## fluorine substituting for oxygen in amorphous InGaZnO₄ with a low density of 5.53 g/cm³, O site with d(O–Ga) = 1.90 Å and d(O–In) = 2.25, 2.25, 2.32 Å in the defect-free cell
HSE06 results
remark: a learned potential made the glass; not checked against measurements; one site in one model
reaction energy ΔE for V_O (charge 0) + ½F₂ → filled site (charge +1) with E_F at the conduction band minimum (negative if favourable): -3.19 eV
reaction energy ΔE for V_O (charge +2) + ½F₂ → filled site (charge +1) with E_F at the conduction band minimum (negative if favourable): -3.93 eV